Compound  Space group  Functional  E_f [eV per atom]
Cs3MgGe2Br9  R3m, no. 160  r²SCAN  -1.43